Computed values

We ran MACE-MPA-0 (machine-learned potential) on Cd$_4$MgS$_3$Te$_2$ in Cm and found that its V/N is 29.6 Å³/atom. We ran PBEsol+D3(BJ) on Be$_4$CsSb$_3$ in P4/mmm and found that its near-Fermi-level density of states (DOS, window half-width ≈ 0.2 eV) is 0.059 states/eV per atom.